First-principles data

β-gallia [C2/m], Hᵢ–Oᵢ, charge +1, at a 3-fold site of O, C1 symmetry, local vibrational mode: the highest of 4, mainly a stretch of O-H
functional: DFT (r2SCAN)
remark: rough, as the stretch pulls hard on its neighbours
H→D isotope shift of the defect's harmonic vibrational frequency: -770.3 1/cm
harmonic isotopic frequency ratio ω_H/ωD (D substituted for the H atom of the defect): 1.371
¹⁶O → ¹⁸O isotope shift of the harmonic frequency for an O atom 1.01 Å from the defect H atom: -9.7 1/cm

the reaction Al(CH3)3Br* + TaBr4* → Al(CH3)2Br* + Ta(CH3)Br4* on Al-terminated Al3Ta(110)
functional: rev-vdW-DF2
remark: this method puts whole depositions too far uphill
energy change of the surface reaction, each species adsorbed on its own: 0.32 eV

amorphous Ta2O5 with 4.7 OH per nm², reaction [C2H3O2]H* + Ru(EtCp)2 → [C2H3O2]Ru(EtCp)* + EtCpH (Ru(EtCp)2 = bis(ethylcyclopentadienyl)ruthenium) at a full inhibitor layer of acetic acid (bound by AcOH + OH* → C2H3O2* + H2O; 3.9 per nm²), less one molecule per cell,, 1.27 nm² cell
functional: rev-vdW-DF2//r²SCAN+rVV10
remark: not checked against measurements; one patch of a glass that a learned potential made; the slab has a lower form
energy change of reaction from isolated reactants to adsorbed products: -0.11 eV
ΔEr for non-interacting reactants going to non-interacting products: 0.93 eV

C6* (chain) → 2 CCC* on Si-terminated TaSi₂(101̄2), chain-C6: a chain of bare carbon atoms
functional: optB88-vdW//rev-vdW-DF2
remark: not checked against measurements; the surface itself rearranges
energy change of the surface reaction, each species adsorbed on its own: -0.34 eV

clean α-Al₂O₃(0001) surface, surface Al atom (bonded to 3 O, and to O of the adsorbate; 0.2 Å above the adsorbate-free surface's top heavy atom) beside intact adsorbed acetylacetone (enol), θ = 0.73 nm⁻²
functional: r²SCAN ΔSCF on r²SCAN+rVV10 geometries
remark: at best metastable, as a reacted form is lower
ΔBE(Al 2p3/2) vs. the substrate peak: 0.42 eV
Al 2p3/2 CLS in the initial-state approximation, relative to the substrate peak: 0.04 eV
final-state relaxation term in BE(Al 2p3/2) − BE(substrate Al 2p3/2): 0.38 eV

amorphous InGaZnO4, O atom (neighbours Ga at 1.96 Å (which has 5 O), Zn at 1.97 Å (4 O), In at 2.11 Å (6 O), In at 2.23 Å (6 O)), defect-free, quenched sample 2, 1 eV broadening, energy scale calibrated to ZnO's measured peak
functional: LAK with a full core hole on r²SCAN geometries
remark: not checked against measurements; a learned potential made the glass
O K-edge σ_abs at peak 1 of 3: 1.19 Mb
O K-edge XAS intensity at the top of peak 2 of 3 (as a cross section): 0.74 Mb
maximum cross-section of the 3rd of 3 peaks in the O K-edge absorption spectrum: 0.67 Mb

vacancy of S in free-standing monolayer PdS2 (pentagonal)
functional: rev-vdW-DF2
remark: such values missed their lab check
(-1/-2) level relative to the valence band maximum: 2.01 eV
(-1/-2) level's depth below the conduction band minimum: -0.71 eV
absolute (-1/-2) transition level (vacuum level = 0): -3.77 eV

an isolated pair of neutral Co and Y atoms, lowest electronic state found, spin-unrestricted
functional: scalar-relativistic r²SCAN
remark: spin-contaminated, so the true ground state's may differ
number of excess majority-spin electrons at a distance of 1.4 Å: 0.00

alpha-cristobalite SiO₂ (101) surface, single silanol coverage 4.9 /nm², reaction O-H* + Si(nPr)(OMe)3 → O-Si(nPr)(OMe)2* + MeOH (first ligand exchange), 1.63 nm² surface cell
functional: transition-state theory on HSE06-D3(BJ)//r²SCAN+rVV10
remark: r2SCAN+rVV10 missed its lab check on barriers; a higher saddle may lie on the way
log10 of the surface reaction rate constant in s⁻¹, starting from the adsorbed state, at 100 °C: -0.5
log10 of the surface reaction rate constant in s⁻¹, starting from the adsorbed state, at 200 °C: 2.1
log10 of the surface reaction rate constant in s⁻¹, starting from the adsorbed state, at 300 °C: 3.9
log10 of the surface reaction rate constant in s⁻¹, starting from the adsorbed state, at 400 °C: 5.1

amorphous Hf2Si2O5N2, reaction Si-N + HF → Si-F + H-N of one molecule with one Si-N bond, at one 1.78 Å bond picked for a low transition state and for a low product, with the attacked Si bonded to 3 O and 1 N, and the leaving N to 3 Si at angles of 116° and 120° to the bond, in the product
functional: r²SCAN+rVV10
remark: a learned potential made the glass; the molecule splits at another bond first
d(Si–N) between the attacked and leaving atoms: 3.35 Å
r(Si_attacked–F_molecule): 1.59 Å
distance between the F of the molecule and the transferred H: 2.20 Å
separation between the departing nitrogen and the hydrogen being transferred: 1.02 Å

180° (010) wall between ferroelectric domains of Pca21 orthorhombic HfO₂, with the tetragonal pattern reversed and the polar layers shifted by half a cell
functional: DFT (r2SCAN)
remark: not checked against measurements
polarization change across the domain wall, O staying in its cation tetrahedron: 104.2 μC/cm²

Si0.5Ge0.5(100)-(2×1), with one Cl on each dimer atom, etch step (*Ge)SiCl3 → *GeCl + SiCl2(g) (SiCl2 leaving; once the site has reacted with 2 Cl2), at the Si that starts bonded to Cl at 2.07, Cl at 2.07, Cl at 2.08, Cl at 2.69 and Ge at 2.55 Å, whose 2.07 Å bond breaks, whose 2.55 Å bond breaks, 1.22 nm² cell
functional: RPBE//r²SCAN+rVV10
remark: r2SCAN+rVV10 missed its lab check on barriers; includes the strain of a crowded layer; one random arrangement of the alloy; other bonds change too
overall activation energy (maximum energy rise from any state to any later state, desorption included): 0.85 eV

amorphous indium gallium zinc oxide with an atomic ratio of In:Ga:Zn = 2:2:1, hydroxyl's O at interstitial H (charge -1; with two electrons trapped on metals)
functional: HSE06 ΔSCF on r²SCAN geometries
remark: a learned potential made the glass; without the cell's charged background, about 0.2 eV higher per unit of positive charge; some sites may ionize in a larger cell; some sites aren't minima in HSE06; some sites include a lasting rearrangement of the glass; most sites are probably less stable than at charge +1
mean O 1s core-level binding-energy shift over the 6 sites bonded to 3 In (relative to the O mean in the defect-free film): 0.82 eV
site-averaged oxygen 1s core-electron binding energy shift (ΔCEBE) for the 4 sites bonded to 1 indium and 1 gallium atoms, relative to the oxygen mean in the defect-free film: 1.31 eV
average O 1s chemical shift for oxygen bonded to 1 In, 1 Ga and 1 Zn (4 sites, relative to the mean oxygen binding energy in the defect-free film): 1.23 eV

Cl atom loss from gaseous AsFCl to form AsF
functional: ωB97M-V//ωB97X-D3(BJ)
remark: not checked against measurements
BDE at 0 K: 3.32 eV

monoclinic (P21/c) HfO2 with Al on 6.25% of the cation sites and compensating vacancies on 1.56% of the O sites, clamped to the polar phase's (111) plane at 0% biaxial strain, in its own lowest orientation, one quasi-random Hf30Al2O63 cell
functional: HSE06 on r²SCAN+rVV10 geometries
remark: not checked against measurements; the monoclinic phase is strongly distorted
calculated band gap (counting any defect levels): 5.84 eV

polar orthorhombic (Pca21) ZrO2 with La on 12.5% of the cation sites and compensating vacancies on 3.12% of the O sites, with the dopants filling adjacent cation planes in turn, normal to the polar phase's b axis, stress-free, Zr28La4O62 cell
functional: r²SCAN+rVV10
crystal volume per cation-sublattice site: 35.22 Å^3
mean polar shift of the anions from ideal fluorite positions: 0.240 Å

elementary step SiI₂N(C(CH₃)(NCH₃))(CH₃)* → SiIN(C(CH₃)(NCH₃))(CH₃)* + I* on NiSi(111) with mixed Ni/Si termination
functional: RPBE//rev-vdW-DF2
remark: not checked against measurements
energy change of the surface reaction, each species adsorbed on its own: -0.84 eV

polar o-phase (Pca21) Hf₀.₅Zr₀.₅O₂ (001) film with 6 layers of metal ions and vacuum on both sides, polar axis c, Hf and Zr in alternate planes, 1×2 cell, with 2 × (OH⁻ added on the positive face and H⁺ added on the negative face), doped with 1 La for Hf and 1 interstitial H per 53 Å² cell, dopants in the outermost cation layer at the polarization's negative face
functional: r²SCAN on r²SCAN+rVV10 geometries
remark: not checked against measurements
dopant solution energy (H₂O and hexagonal La₂O₃ consumed, monoclinic HfO₂ formed): -2.119 eV per La

clean GaN(10-10), band of the antisymmetric Ga-N stretch of NH bonded to three Ga (mixed with the skeletal bend at NH bonded to three Ga; 2 modes per cell) at the reacting site after the step H2O(g) → OH* + H* (at two bonded surface atoms (bare Ga and bare N)), 1.3 nm² cell
functional: DFT-PBEsol
remark: not checked against measurements; the product may have lower forms; less sure, as it couples to atoms that were held; rough, from few k-points
in-plane infrared intensity Ix + Iy per cell: 580 km/mol

hafnium zirconate [Pc], Al_{Hf}–V_{O}, polar orthorhombic phase, Hf and Zr in alternate (001) planes, charge 0, spin 1/2, on the O site with 2 Hf and 2 Zr at a mean 2.19 Å, about C1 symmetry, nucleus: Zr with 6 O at 2.03 to 2.26 Å, 3.52 Å from the atom with the most spin
functional: PBEsol on HSE06 geometries
remark: not checked against measurements
e²qQ/h (⁹¹Zr): -51.5 MHz

decomposition of surface-bound CH₃C(CH)CHC(CH₃)CH₂O to surface-bound CH₃C(C)CHC(CH₃)CH₂O and hydrogen adatom on Ru(0001)
functional: r²SCAN+rVV10//rev-vdW-DF2
remark: not checked against measurements
energy change of the surface reaction, each species adsorbed on its own: -0.44 eV

Ti at the Σ9 (114)[1-10] symmetric tilt grain boundary in fcc Cu, one solute atom per 1.08 nm²
functional: DFT (r2SCAN)
remark: not checked against measurements
E(solute at its as-cleaved free-surface site) − E(solute on a substitutional site in bulk Cu): -0.05 eV

bare Si(100) p(2×2) surface with tilted dimers, N atom (in C6H18N3Sn; bonded to 2 C and Sn, and to Si of the surface; one of 2 alike) of reacted Sn(NMe2)4 (split into C6H18N3Sn (on Si) and C2H6N (on Si)), θ = 0.85 nm⁻²
functional: r²SCAN on r²SCAN+rVV10 geometries
remark: other products may be lower
Bader charge on N in the ground state: -1.49 e
Bader charge of N with the core hole (hole charge included): -1.33 e
change in adsorbate Bader electron population from the ground state to the core-hole state (overestimates electron transfer): 0.22

an isolated pair of neutral He and Li atoms, lowest electronic state found, head-on collision, by centre-of-mass energy
functional: scalar-relativistic ωB97M-V
remark: not checked against measurements
r_min(E = 1000 eV): 0.0641 Å

wurtzite GaN doped with 16.7% La on the cation sites, (0001) film, in-plane biaxial strain +2%, a single quasi-random Ga₄₀La₈N₄₈ configuration
functional: DFT (LDA)
remark: not checked against measurements
a: 3.351 Å
lattice constant c: 5.205 Å

amorphous indium gallium zinc oxide with an atomic ratio of In:Ga:Zn = 4:1:1, In atom (neighbours O at 2.10, 2.15, 2.25, 2.28 and 2.29 Å; H at 2.09 Å; nearest metal Zn at 3.14 Å; 2.09 Å from the defect) at an O vacancy holding two H (charge 0; as two H on metals; the missing O was bonded to 3 In and 1 Ga; nearest metals In at 2.2 Å, In at 2.2 Å, In at 2.2 Å, Ga at 2.3 Å and In at 3.1 Å)
functional: r²SCAN ΔSCF
remark: not checked against measurements; a learned potential made the glass
EB(In 3d) − ⟨EB(In 3d, defect-free film)⟩: 0.20 eV

gas-phase dissociative ionization e⁻ + i-C3F7CN → (CF3)2CCN + F⁺ + 2 e⁻, parent molecule: heptafluoroisobutyronitrile
functional: PBE0-D3(BJ)//ωB97X-D3(BJ)
reaction threshold energy from thermochemistry at 0 K: 21.35 eV

β-Si3N4(0001) with 6.0 NH2 and 6.0 NH per nm², band of the N-H stretch of hydrogen-bonded NH2 bonded to two Si (the higher in wavenumber of 2 such; one mode per cell) at the reacting site before the step N-MoF5* + NH3 → N-MoF4(NH2)* + HF (earlier: MoF6 binds at N-H and loses F as HF; one surface proton had also moved), 1.5 nm² cell
functional: DFT-PBEsol
average length of the stretching bonds: 1.068 Å

V₃B₄ [Immm]
functional: RPBE + Boltzmann transport
remark: the same calculation in r2SCAN missed its lab check
a-axis electron mean free path at 295 K, ρλ/ρph: 8.87 nm
electron mean free path λ along b at 295 K, from the ρλ product and the phonon-limited resistivity: 8.50 nm
phonon-limited electron mean free path at 295 K along the c axis, calculated as ρλ divided by the phonon-limited resistivity: 9.23 nm
a-axis electron mean free path at 295 K (current-weighted average): 9.44 nm
current-weighted electron mean free path along the b axis at 295 K: 9.18 nm
electron mean free path along [001], weighted by contribution to the current, at 295 K: 9.90 nm

bare Ge(100) p(2×2) surface with tilted dimers, surface Ge atom (bonded to 3 Ge, and to O of the adsorbate; 0.7 Å below the adsorbate-free surface's top heavy atom) beside intact adsorbed acetic acid, θ = 0.78 nm⁻²
functional: PBEsol ΔSCF on r²SCAN+rVV10 geometries
remark: a 3p hole stands in for the 3d one
EB(Ge 3d5/2) (adsorbate-free surface E_vac = 0, calibrated to one experimental line): 34.29 eV
ΔBE(Ge 3d5/2) vs. the substrate peak: 0.47 eV

amorphous In-Ga-Zn oxide (In:Ga:Zn = 3:1:1), In atom (bonded to 6 O at 2.06 to 2.37 Å), defect-free, quenched sample 2
functional: DFT (r2SCAN)
remark: such values missed their lab check, which had only other elements; a learned potential made the glass
C_Q(¹¹⁵In): -302 MHz
EFG tensor asymmetry: 0.54

an isolated pair of neutral Fe and Pd atoms, lowest electronic state found, relative to the separate atoms
functional: scalar-relativistic ωB97M-V
remark: not checked against measurements
interaction potential at an internuclear distance of 0.3 Å: 7713.5 eV
interaction potential at an internuclear distance of 0.35 Å: 5182.2 eV
interaction potential at an internuclear distance of 0.4 Å: 3601.5 eV
interaction potential at an internuclear distance of 0.45 Å: 2578.6 eV
interaction potential at an internuclear distance of 0.5 Å: 1898.0 eV
interaction potential at an internuclear distance of 0.6 Å: 1018.7 eV